DFT results

r²SCAN+D3(BJ) gives a neutral Cu interstitial in SrSiV2O8 (space group P-3) (36-atom cell, from the pure elements) a defect formation energy of 1.9 eV.
optPBE-vdW gives Cs<sub>2</sub>TeCl<sub>4</sub>I<sub>2</sub>(101) surface (space group I4/mmm) (slab thickness = 6.3 Å) (remark: doubtful: it includes the strain energy of another functional's geometry) a surface energy σ of 0.1 J m⁻².
PET-OMat-S (machine-learned potential) predicts that Au<sub>2</sub>CuMg<sub>4</sub>Ge (space group C2/m) has a heat of formation of -0.4 eV atom⁻¹.
r²SCAN predicts that a neutral As vacancy (site 3 of 4) in InAlAsSb (space group Cm) (32-atom cell) has an average outward movement of the atoms coordinating the defect site of -0.220 Å and a largest displacement magnitude among host-lattice atoms of 1.608 Å.
HSE predicts that an Er dopant on a Sn site in chalcopyrite zinc tin phosphide (on 1 of 8 sublattice sites) has a calculated HOMO-LUMO gap of 0.000 eV.
r²SCAN+SOC gives InCu<sub>2</sub> (space group Fd-3m) (remark: doubtful) an electronic density of states near the Fermi level (within about 0.4 eV) of 0.268 states/eV per atom.
BEEF-vdW gives Sb substituting for Bi (Sb<sub>Bi</sub>) (site 1 of 2) in Bi<sub>2</sub>MnGeS<sub>6</sub> (space group R3) (site fraction 1/6) (remark: not the ground state; doubtful: it includes the strain energy of another functional's geometry) a substitution energy E<sub>sub</sub> of 0.8 eV.
PET-MAD-S 1.6 (machine-learned potential) gives ordered Sc<sub>2</sub>Te<sub>0.25</sub>S<sub>0.75</sub> (space group I4mm) a θ<sub>D</sub> from elastic constants of 347.9 K.